First-principles data

At the r²SCAN level, LaYNiPt (Amm2) shows a permittivity at 633 nm (ε1) of -0.91 and a permittivity at 633 nm (ε2) of 18.
According to r²SCAN, RuCoScGe (F-43m) has a permittivity at 633 nm (ε1) of 4.0 and a permittivity at 633 nm (ε2) of 21.
At the r²SCAN level, Sn2Rh2La (P4/nmm) shows a permittivity at 633 nm (ε1) of 0.50 and a permittivity at 633 nm (ε2) of 14.
According to r2SCAN+rVV10, Ag2Ba5N2 (C2/m) has a permittivity at 633 nm (ε1) of 1.9 and a permittivity at 633 nm (ε2) of 9.7.